DFT results

Within DFT (r2SCAN), rhombohedral Cd4HgSTe4 (No. 160) (biaxially strained by -0.8% in the (0001) plane) (remark: without LO-TO splitting) is found to have a highest zone-center phonon of 267 cm-1.
Within DFT (r2SCAN), monoclinic HfBaAs2O8 (No. 12) (remark: without LO-TO splitting) is found to have a highest zone-center phonon of 960 cm-1.